DFT results

compound, method, result
Pmn21 Ag3AsS4(010) on Fmmm Rb2P3(111), r2SCAN+rVV10 with HSE06 band edges, valence band offset (film relative to the substrate) -1.11 eV; conduction band offset (film relative to the substrate) -0.87 eV
AlP0.4375Sb0.5625/In0.3125Al0.6875As on AlAs0.6875Sb0.3125(001), HSE06+SOC, conduction band offset (second layer relative to the first layer) 0.108 eV; valence band offset (first layer relative to the second layer) 0.337 eV; theoretical Eg(first layer) 1.393 eV; theoretical Eg(second layer) 1.838 eV